Calculated properties

Within LDA, SrTiO3 (perovskite, 8 f.u. cell, 4 Ba in place of Sr) (one quasi-random cell, (110) film at -2% biaxial strain, space group Ama2) (remark: not checked against measurements; for one orientation of the dopants) is found to have a deformation energy vs. the unstressed lattice of 57.3 meV per formula unit and a ½(σ11 + σ22) in the film plane (positive when tensile) of -8.3 GPa.